DFT results

| Compound | Symmetry | System | Theory | Remark | Result |
|---|---|---|---|---|---|
| ε-TaN | P-62m, hexagonal | dilute O replacing N (O_N) | r2SCAN meta-GGA | - | heat of solution at saturation 1.21 eV; change of volume 0.7 Å³ per solute atom |
| vacancy-ordered double perovskite Rb2TiBr6 | - | (110) slab, terminated by 2 Br, with Rb2TiBr2 beneath, from the bulk band edges | HSE06 hybrid DFT | - | ionization potential 7.17 eV |
| TiGe2O6 | C2/c, monoclinic | Al replacing Ti (Al_Ti) | r2SCAN with HSE06 band edges | - | zero phonon line (electron capture at charge 0) 3.42 eV; relaxation energy (electron capture at charge 0) 1.24 eV; mean phonon energy (electron capture at charge 0) 62 meV; lower bound on the Huang Rhys factor (electron capture at charge 0) 20.0; classical barrier to nonradiative capture (electron capture at charge 0) 0.96 eV; emission peak if radiative (electron capture at charge 0) 2.18 eV |
| Ag2FeF6 | C2/m, monoclinic | (010) slab, Ag-terminated, with 2 F beneath | r2SCAN meta-GGA | - | outer atoms move out from slab middle (Ag) -0.09 Å |
| 4H-SiC | - | complex formed by O in an interstitial position and As replacing Si (O_i–As_Si) | HSE06 hybrid DFT | - | binding energy (positive if they attract) (As_Si(+1) + O_i(0) → As_Si–O_i(+1)) 0.07 eV; binding energy (positive if they attract) (As_Si(+1) + O_i(-2) → As_Si–O_i(-1)) 0.72 eV |
| BaSb2O6 | P-31m, trigonal | vacant Sb site (Va_Sb), at the allowed chemical potentials that minimize its formation energy | r2SCAN with HSE06 band edges | - | formation energy with Fermi level at valence band top (charge 0) 8.00 eV; formation energy with Fermi level at valence band top (charge -1) 10.71 eV; formation energy with Fermi level at valence band top (charge -2) 14.09 eV; formation energy with Fermi level at valence band top (charge -3) 17.75 eV; formation energy with Fermi level at valence band top (charge -4) 21.97 eV; formation energy with Fermi level at valence band top (charge -5) 26.88 eV |
| θ-Al2O3 | - | diffusion of O-site N via O vacancies, q = -1 | CCSD(T) embedded in RPA+ | At the highest saddle the closed shell isn't the lowest electronic state; The program warned of gap_may_close; A doubles amplitude reaches 0.19, so one determinant may be a poor start; this method missed its lab check | migration barrier (along [0 1 0]) 4.86 eV |
| Tm(NO3)3 | P2_1/c, monoclinic | - | r2SCAN+rVV10 | 4f levels left out | exfoliation energy 15.9 meV/Å²; exfoliation energy 17 meV/atom; layer ionisation energy 8.63 eV; layer electron affinity 4.73 eV; layer thickness between outermost nuclei 9.58 Å |
| Y6C2N | C2/m | - | r2SCAN+rVV10 | - | exfoliation energy 120.7 meV/Å²; exfoliation energy 442 meV/atom; layer states at Fermi level 0.49 per eV per atom; layer work function 3.82 eV; layer net moment 2.43 μB per formula unit |
| LuIr3B2 | P6/mmm, hexagonal | (0001) slab, terminated by half a plane of Ir, with LuB2 beneath | r2SCAN meta-GGA | - | tensile surface stress averaged over directions -0.5 N/m |
| CaZrSi2O7 | C2, monoclinic | Tm replacing Ca (Tm_Ca) | r2SCAN with HSE06 band edges | further charges may be stable | zero phonon line (hole capture at charge 0) 5.10 eV; relaxation energy (hole capture at charge 0) 1.10 eV; mean phonon energy (hole capture at charge 0) 86 meV; lower bound on the Huang Rhys factor (hole capture at charge 0) 12.8; classical barrier to nonradiative capture (hole capture at charge 0) 3.62 eV; emission peak if radiative (hole capture at charge 0) 4.00 eV |
| HP-Bi2O3 | P31c | (10-10) surface, ending in O over O, from the bulk band edges | r2SCAN meta-GGA | - | electron affinity 3.51 eV |
| RbSbF6 | R-3, rhombohedral | (10-11) slab, terminated by half a plane of Rb, with F beneath | r2SCAN meta-GGA | - | outer atoms move out from slab middle (Rb) -0.42 Å |
| wurtz-kesterite Cu2ZnSiS4 | - | Mg replacing Cu (Mg_Cu), 2a position (0, 0.15, 0), optimal growth conditions for forming this defect | r2SCAN with HSE06 band edges | further charges may be stable | formation energy with Fermi level in mid gap 1.12 eV |
| Ba4ZrO6 | R-3c | (01-12) surface, ending in O over 2 Ba, from the bulk band edges | HSE06 hybrid DFT | - | electron affinity -1.10 eV |
| ordered Mg0.5Cd0.5Te | I-42d, tetragonal | vacant Cd site (Va_Cd), at the allowed chemical potentials that minimize its formation energy | r2SCAN+rVV10 with HSE06 band edges | - | formation energy with Fermi level at valence band top (charge +4) 2.43 eV; formation energy with Fermi level at valence band top (charge +3) 1.75 eV; formation energy with Fermi level at valence band top (charge +2) 1.56 eV; formation energy with Fermi level at valence band top (charge +1) 2.22 eV; formation energy with Fermi level at valence band top (charge 0) 2.48 eV; formation energy with Fermi level at valence band top (charge -1) 2.65 eV |
| ZrTeSeS | P2_1/m, monoclinic | (100) slab, Se-terminated, with S beneath | r2SCAN+rVV10 | - | tensile surface stress averaged over directions 0.1 N/m |
| enargite-type Cu3PS4 | - | As replacing S (As_S), Wyckoff site 4b, x = 0.24, y = 0.67, z = 0.62, growth conditions minimizing the defect formation energy | r2SCAN with HSE06 band edges | - | formation energy with Fermi level at valence band top (charge 0) 1.55 eV; formation energy with Fermi level at valence band top (charge -1) 1.88 eV |
| ZnSnSbAs | Cc, monoclinic | Li replacing Zn (Li_Zn), at the allowed chemical potentials that minimize its formation energy | r2SCAN+rVV10 with HSE06 band edges | - | formation energy with Fermi level in mid gap 0.65 eV |
| GdZnTl | P6_3/mmc, hexagonal | (10-11) slab, Zn-terminated, with Tl beneath | r2SCAN meta-GGA | - | work function 3.81 eV |
| wurtzite GaN | P63mc | O on N's site next to P on N's site | HSE06 hybrid DFT | - | binding energy (positive if they attract) (O_N(+1) + P_N(0) → O_N–P_N(+1)) 0.06 eV |
| o-HfO2 | Pca2_1, orthorhombic | complex formed by Ta replacing Hf and Sr replacing Hf (Ta_Hf–Sr_Hf) | HSE06 hybrid DFT | - | binding energy (positive if they attract) (Sr_Hf(-2) + Ta_Hf(+1) → Sr_Hf–Ta_Hf(-1)) 0.53 eV; binding energy (positive if they attract) (Sr_Hf(-2) + Ta_Hf(0) → Sr_Hf–Ta_Hf(-2)) 0.22 eV |
| CsVO2(SeO3) | P21 | (100) surface, ending in O over O and Se, from the bulk band edges | HSE06 hybrid DFT | - | electron affinity 3.07 eV |
| YAg(CO3)2 | C2/c, monoclinic | (001) slab, O-terminated, with O and CO beneath, from the bulk band edges | HSE06 hybrid DFT | - | electron affinity 3.08 eV |
| Pb4ZrTi3O12 | I4mm, tetragonal | Pb vacancy (Va_Pb) diffusion, ion charge: 2, path: the easiest | r2SCAN on a learned potential's paths | - | migration barrier 2.73 eV |
| TiV2O4 | Fd-3m, cubic | (311) slab, V-terminated, with 4 O beneath, from the bulk band edges | HSE06 hybrid DFT | - | ionization potential 3.96 eV |
| ZrAu2 | I4/mmm, tetragonal | (001) slab, Au-terminated, with Zr beneath | r2SCAN meta-GGA | - | tensile surface stress averaged over directions 2.5 N/m |
| Y0.25Gd0.75TiO3 | Pnma, orthorhombic | random mixed crystal | r2SCAN+U | - | volume 11.8 Å³ per atom |
| MgSnSb2 | I-42d, tetragonal | Li replacing Mg (Li_Mg), at the allowed chemical potentials that minimize its formation energy | r2SCAN+rVV10 with HSE06 band edges | - | formation energy with Fermi level at valence band top (charge 0) 1.17 eV; formation energy with Fermi level at valence band top (charge -1) 1.19 eV |
| Fe7Sb10O18Br8 | P-1 | - | HSE06 hybrid DFT | - | calculated layer band gap 2.70 eV |
| 8H-ZnS | - | Zn-on-S antisite defect (Zn_S), Wyckoff site 2b, x = 1/3, y = 2/3, z = 0.22 | r2SCAN with HSE06 band edges | - | unpaired electrons (charge +2) 0.00; unpaired electrons (charge +1) 1; unpaired electrons (charge 0) 0.00; unpaired electrons (charge -1) 1 |
| Al2Si2O7 | C2/m, monoclinic | vacant O site (Va_O), 2c site at fractional coordinates (0, 0, 0.5), growth optimized for forming this defect | r2SCAN with HSE06 band edges | further charges may be stable; The perfect crystal gains by a distortion that a defect or a carrier set off in another calculation, so it is probably unstable at 0 K, and these numbers are for the undistorted form; Its formation energy is below zero at every Fermi level, so either the crystal takes up this defect in bulk, or a competing phase that would limit it isn't listed | formation energy with Fermi level at valence band top (charge +2) -8.07 eV; formation energy with Fermi level at valence band top (charge +1) -3.23 eV; formation energy with Fermi level at valence band top (charge 0) -0.28 eV |